First-principles data

## CrVF7 (space group P-1)
r²SCAN+U+rVV10 results
ΔH_f: -3.00 eV per atom

## Mg3V4(PO4)6 (space group P-1)
r²SCAN+U results
rigidity modulus: 69 GPa
tensile modulus: 177 GPa